First-principles data

Calculations on O on N's site with added H near the interface of Al2O3 on GaN(0001) (Al2O3/GaN interface 2, nitrogen-polar (000-1) orientation of the GaN, 6.2 Å into the GaN) with HISS (remark: one site in one model; not checked against measurements) yield a binding energy with respect to atomic H (positive = exothermic binding), q = +1 → +1 of -0.70 eV.
Calculations on an ordered monolayer of the amine C12H27N (R-NH2 → RNH2*, R = dodecyl) on unmodified tantalum (110) (coverage 3.72 molecules nm⁻², 2 per surface cell) with rev-vdW-DF2 (remark: this kind of calculation missed its lab check; such tilts were far too large) yield an average tilt of the tails away from the perpendicular to the surface of 49.5 deg.
With PBEsol on r2SCAN+rVV10 geometries, we obtain for a free-standing ZrO2 slab (parent phase: polar orthorhombic Pca21, orientation: (001), cation layers: 6) (hafnium substituted for zirconium in the surface cation layer on the positive polar side, 1 per 53 Å² (1×2) cell, each cell with 2 OH⁻ added on the positive side and 2 H⁺ on the negative, polar axis along c) (remark: the same calculation in r2SCAN+rVV10 missed its lab check) a segregation energy from the film's middle (negative if favorable) of 0.013 eV per Hf.
Calculations on the reaction AlMe2* → AlMe* + Me* (further dissociation; following AlMe3 → AlMe2* + Me*; the grafted Al is bonded to two Al of the surface) on uncovered Al(111) surface (cell cross-section 1.10 nm² parallel to the surface) with RPBE//r2SCAN+rVV10 (remark: not checked against measurements) yield an activation energy of 0.37 eV and a reverse activation energy of 0.16 eV.
With BEEF-vdW on rescaled rev-vdW-DF2 geometries, we obtain for a single hafnium atom in place of N in the top plane of the TiN (100) surface (Hf shifts off the site during geometry optimization) (remark: the same calculation in rev-vdW-DF2 missed its lab check on pure metals; metastable, as the impurity lies lower away from the site) a ΔE_sub for Hf replacing N, bulk Hf and gas-phase NH3 − 3/2 H2 references of 5.04 eV and a solute segregation energy (zero at the corresponding site 4.3 Å deep, negative where this site is more stable) of -5.83 eV.
With r2SCAN molecular dynamics, we obtain for one impact of a neutral 25 eV Ar atom on bare MgO(100) surface (incident along the normal, aimed at a point 0.1 Å from the highest Mg atom, on a line that passes 0.10 Å from Mg at the top and 0.09 Å from O 2.1 Å below the top, slab at 0 K, depths below the host's highest atom, negative above it) (remark: the total energy wasn't well conserved; one trajectory, not a mean) a kinetic energy of the substrate at t = 61.1 fs of 8.39 eV, a kinetic energy of the substrate at t = 83.2 fs of 9.50 eV, a kinetic energy of the substrate at t = 100.2 fs of 10.00 eV, a kinetic energy of the substrate at t = 115.2 fs of 9.83 eV, a kinetic energy of the substrate at t = 130.1 fs of 9.84 eV and a kinetic energy of the substrate at t = 145.1 fs of 9.21 eV.
With DFT-PBEsol, we obtain for the band of the bend of IrH bonded to 9 Ir (2 modes per cell) at the reacting site before the step Cl* + H* → HCl (earlier: HCl dissociates at a bond to H) on Ir(111) (clean) (cell covering 1.0 square nanometres) (remark: such values missed their lab check in r2SCAN+rVV10) an intensity-weighted average harmonic wavenumber of 405 cm-1.
With PBEsol on r2SCAN+rVV10 geometries, we obtain for an MFM capacitor of tetragonal (P4mm) PbZr0.5Ti0.5O3 (001) with its Ni-terminated NiAl(001) top and bottom electrodes shorted (16 cation planes thick, ending in (Zr,Ti)O2 below and PbO above, ordered alloy, CsCl-type NiAl strained to fit the film, abrupt single-domain model, polarized toward the top interface) (remark: not checked against measurements) an out-of-plane electric field in the film (negative when opposite to the polarization) of -1.9 MV/cm.
Calculations on the H_i-Va_Si complex in α-quartz silica (total spin moment of 1 μB in the 0 charge state and 0 μB in the -1 charge state, with a metastable structure in the -1 charge state) with DFT-HSE06 (remark: such values missed their lab check) yield a PL FWHM (0 K, electron capture, initial charge 0) of 0.56 eV and a full width at half maximum of the emission band at 0 K for hole capture at charge -1 of 0.71 eV.
Calculations on the reaction GaCl(g) + NH2* → NH(GaHCl)* (insertion in a surface bond) at a surface Al atom on H-terminated AlN(0001) apart from the reaction site (75% H coverage of the top-layer atoms, H bonded to a neighbouring Al, lateral cell area 1.00 nm²) with RPBE//r2SCAN+rVV10 (remark: not checked against measurements; the surface rearranged as it relaxed) yield an energy of adsorption before reaction, with negative values for bound states of -1.34 eV.
With harmonic transition-state theory on r2SCAN+rVV10//rev-vdW-DF2, we obtain for the reaction Co(CH2CHCH2)(CO)3* → Co(CO)3* + CH2CHCH2* on Si-terminated CoSi2(111) precovered with 8.1 H per nm² (1.49 nm² cell) (remark: the same calculation in rev-vdW-DF2 missed its lab check on clean surfaces' barriers; the layer has a lower arrangement that the search missed; a lower path may have been missed; any barrier to entering the layer is left out; may be too fast, as any rise to the separated fragments isn't counted) a decadic logarithm of the reactive sticking coefficient at 300 °C in the absence of blocking by the layer of -0.3.
With DFT-PBEsol, we obtain for layered hexagonal Al0.75Sc0.25N alloyed with Zn and Zr (2.08% and 2.08% of the cation sublattice, respectively), flat layers imposed (zero external stress, random alloy modelled by one Al34Sc12ZrZnN48 SQS) (remark: not checked against measurements) a cell length a of 3.410 Å and a lattice parameter c of 4.275 Å.
With RPBE on r2SCAN geometries, we obtain for Ca diffusion by exchange with a vacancy in pentatitanium trisilicide (Ti5Si3) in P63/mcm, hexagonal (occupying the Ti lattice site, associated with a missing Ti atom) (remark: not checked against measurements) a vacancy–solute binding energy, positive for attraction of 0.12 eV.
Calculations on adsorbed HCHO on Rh(111) with preadsorbed CO at 9.9 per nm² (1.01 nm² of surface per periodic cell) with optB88-vdW//rev-vdW-DF2 (remark: the same calculation in rev-vdW-DF2 missed its lab check on clean surfaces) yield an E_ads (negative if bound) of -0.86 eV and a ΔΔE_ads vs. clean surface (positive = weaker binding) of 0.25 eV.
Calculations on the point defect Co_i in α-alumina in R-3c, rhombohedral (charge +2, spin 3/2, about Ci symmetry, nucleus: Al with 6 O at 1.83 to 2.03 Å, 3.7 Å from the atom with the most spin, mean of 2 alike) with PBEsol on HSE06 geometries (remark: the isotropic part lacks core polarization) yield an isotropic component of the aluminum-27 hyperfine interaction of 1.84 MHz and a b(²⁷Al) = (A_∥ − A_iso)/2 of 0.52 MHz.
With RPBE//r2SCAN+rVV10, we obtain for the reaction PH3(g) → PH2* + H* (dissociative adsorption; PH2 goes to the Ga atom and H to the N atom) at two top atoms that face each other across a trough (bare Ga and bare N) on bare GaN(10-10) surface (cell cross-section 1.32 nm² parallel to the surface) (remark: not checked against measurements) an energy of adsorption before reaction, with negative values for bound states of -0.42 eV and a ΔE_rxn from the separated reactants to the product of -1.28 eV.
With harmonic transition-state theory on rev-vdW-DF2, we obtain for the reaction Ni(tmeda)Cl2* → Ni(tmeda)Cl* + Cl* on Al/Ni-terminated NiAl(110) precovered with 5.5 C2H5 per nm² (1.64 nm² cell, tmeda: tetramethylethylenediamine) (remark: this method missed its lab check on clean surfaces' barriers; the layer has a lower arrangement that the search missed; the saddle has no imaginary mode on a rigid slab; the layer rearranges into a higher form than its reference, and a lower one may exist; the search may have missed a lower arrangement of the layer; may be too fast, as any rise to the separated fragments isn't counted) a lg(k_fwd/s⁻¹) at 200 °C of 8.1, a lg(k_fwd/s⁻¹) at 300 °C of 9.0 and a lg(k_fwd/s⁻¹) at 400 °C of 9.6.
With DFT-r2SCAN, we obtain for an O atom (bonded to 2 Ga and 1 Zn; 2.77 Å from the defect) (the higher in coupling of 2 such) at an O vacancy holding two H (charge 0; as two H on metals; the missing O was bonded to 1 Ga and 3 Zn; nearest metals Zn at 1.6 Å, Ga at 2.0 Å, Zn at 2.2 Å, Zn at 2.3 Å and Ga at 3.3 Å) in amorphous gallium zinc oxide with an atomic Ga:Zn ratio of 1:5 (remark: such values missed their lab check; a learned potential made the glass) a C_Q (e²qQ/h) of ¹⁷O of 5.22 MHz and an electric field gradient asymmetry parameter of 0.52.
Calculations on W on Hf's site next to interstitial O in monoclinic HfO2 in P21/c (charge +1, spin 1/2, about C1 symmetry, nucleus: W with 7 O at 1.87 to 2.29 Å, part of the defect, 3.72 Å from the atom with the most spin) with DD-PBE0 on HSE06 geometries (remark: transition-metal guests' couplings missed their lab check; this charge is never the stable one; the PAW potential made test molecules' isotropic parts too large; the isotropic part lacks core polarization) yield an A_iso(¹⁸³W) of -0.76 MHz.
Calculations on the point defect Ru_Mg in ordered Mg0.5Zn0.5Se in P-4m2, tetragonal (ordered alloy, chemical potentials referenced to the elemental phases) with r2SCAN+rVV10 with HSE06 band edges (remark: not checked against measurements) yield an E_form (E_F at midgap) of 4.55 eV and a most stable charge state with the Fermi level at midgap of 0.00 e.
Calculations on an In atom (with a share of the trapped electrons; neighbours O at 2.07, 2.19 and 2.27 Å; nearest metal In at 3.05 Å; 4.07 Å from the defect) at interstitial H (charge -1; as a hydroxyl; nearest metals In at 2.6 Å, In at 2.7 Å, In at 2.8 Å, In at 2.8 Å and In at 2.9 Å) in amorphous In2O3 with LAK on r2SCAN geometries (remark: such values missed their lab check, which had only other elements; a learned potential made the glass; metals trap two of the electrons, and in HSE06 such forms are almost never as stable as charge +1; includes a lasting rearrangement of the glass) yield a C_Q (e²qQ/h) of ¹¹⁵In of -343 MHz and an electric field gradient asymmetry parameter of 0.52.
Calculations on the Si-O hydrolysis step in acidic wet etching of SiO2 (modeled by the Si(OSiH3)(OH)2-OSiH3 cluster) with aqueous H3O⁺ (1 M etchant, no further explicit water, associative path) with ωB97M-V/C-PCM//B3LYP-D4 (remark: this method missed its lab check; with so few waters the barrier may be far off) yield a Δ‡G at 25 °C (greatest increase from the reactants or any preceding local minimum) of 57.9 kJ mol⁻¹ and a decadic logarithm of the Eyring–Polanyi rate per bond in s⁻¹ at 25 °C with etchant at 1 mol dm⁻³ of 2.6.
Calculations on (Ga, Li) co-doped rutile TiO2 (1 Ti-site Ga and 1 interstitial Li in 16 f.u.) (most stable configuration found, cell and ions fully relaxed, Cm symmetry, ideal rutile axes (a ≤ b)) with DFT-PBEsol (remark: the same calculation in PBEsol on the r2SCAN+rVV10 structure missed its lab check; the rutile cell can't hold a distortion that may lower it) yield an optical dielectric constant along the a axis of 6.58, an optical dielectric constant along the b axis of 6.57 and a high-frequency dielectric constant along c of 8.00.
With DFT-r2SCAN, we obtain for Co_Si at the (101) twin boundary in C54 TiSi2 (solute coverage of one atom per 0.80 nm², a < b < c setting) (remark: not checked against measurements; the host has moments that may be an artifact) a free-surface minus interface segregation energy per solute atom (Rice-Wang, negative = embrittling), with the most stable site on either fracture surface of -0.48 eV, a ΔW_sep per unit area with the solute on its preferred fracture surface, at the most stable site of -0.10 J/m2 and a ΔE_seg,surf vs substitutional site in bulk TiSi2, most stable site on either fracture surface, negative if bound of -1.51 eV.
Calculations on amorphous indium zinc oxide with an atomic In:Zn ratio of 2:1 (defect-free quenched configuration #6) with HSE06 ΔSCF on r2SCAN geometries (remark: such values missed their lab check; a learned potential made the glass) yield a shift of the mean ΔBE (O 1s − In 3d) from its value in crystalline In2O3 of -0.13 eV and a shift of the mean ΔBE (O 1s − Zn 2p) from its value in crystalline ZnO of -0.46 eV.
With rev-vdW-DF2, we obtain for interstitial B inside the layer in free-standing monolayer 1T-HfS2 (remark: depends on the cell's size; a carrier spreads over the cell; not checked against measurements) an E_f (q = 0) vs. α-B of 2.81 eV.
With r2SCAN with half a core hole, we obtain for an O atom (neighbours Ga at 1.81 Å (which has 4 O), Ga at 2.00 Å (5 O), In at 2.19 Å (6 O)) in amorphous In-Ga oxide (In:Ga = 2:1) (defect-free, quenched sample 1, 1 eV broadening, energy scale calibrated to ZnO's measured peak) (remark: such values missed their lab check; a learned potential made the glass) an O K-edge absorption onset at a cross section of 0.25 Mb of 532.32 eV, an absorption-weighted mean photon energy ⟨E⟩ at the O K edge from 528 to 548 eV of 538.79 eV, a position of the 1st of 2 absorption peaks at the O K edge of 535.1 eV and an O K-edge XAS peak position (peak 2 of 2) of 539.9 eV.
With r2SCAN on HSE06 geometries, we obtain for Cu on Si's site in 3C-SiC in F-43m (3C polytype, charge -1, spin 1, about C3v symmetry, nucleus: C with 4 Si at 1.88 to 1.90 Å, 4.77 Å from the atom with the most spin, mean of 6 alike) (remark: in a test radical the isotropic part was over 25% off the all-electron value) a carbon-13 contact hyperfine coupling of 7.77 MHz and a dipolar ¹³C hyperfine coupling constant T (A∥ = a_iso + 2T) of 1.80 MHz.
With optB88-vdW//rev-vdW-DF2, we obtain for the reaction ZrCp2Cl2(g) + 9/2 SiH2I2(g) → ZrSi2(s) + 2 CpH(g) + 3/2 SiI4(g) + SiCl2(g) + 2 H2(g) + 3 HI(g) (remark: this method missed its lab check, putting depositions too far uphill) an electronic reaction energy ΔE_r of 5.30 eV, a reaction free energy at 200 °C with each gas at 1 bar of 2.80 eV, a reaction free energy at 300 °C with each gas at 1 bar of 2.33 eV and a reaction free energy at 400 °C with each gas at 1 bar of 1.85 eV.
With DFT-PBEsol, we obtain for Cl substituting for Ti at the coincidence interface of C54 TiSi2(001) with N-terminated TiN(111) (one solute per 1.38 nm² of interface, 7:19 surface-cell match, rotation angle 4.2°, TiN under -3.1% and -3.6% in-plane strain, a shortest, c longest) (remark: not checked against measurements; an idealized interface, with no sites tried inside the TiN; the solute relaxes over 1 Å off that site) a lowest segregation energy, referenced to a substitutional site in bulk TiSi2 (negative values favour segregation) of -2.63 eV.
With rev-vdW-DF2, we obtain for an ordered monolayer of the amine C18H39N (R-NH2 → RNH2*, R = octadecyl) on unmodified rhenium (0001) (coverage 5.08 molecules nm⁻², 1 per surface cell) (remark: this kind of calculation missed its lab check; such changes were mostly too negative) a work function shift ΔΦ on coating of -3.08 eV.
With DFT-HSE06, we obtain for an added N atom (bonded to 2 O at 1.33 to 1.34 Å with an angle of 108°; 1.1 Å into the amorphous In3GaZn2O8 from the interface) at N on O's site with added H (charge +5; spin moment 1 μB; 1.8 Å into the amorphous In3GaZn2O8 from the interface) in a stack of amorphous HfO2/amorphous In3GaZn2O8 heterostructure (remark: one small model of the interface; includes a wider rearrangement of the stack; atoms move off their sites) a ground-state IAO charge of N of 0.10 e.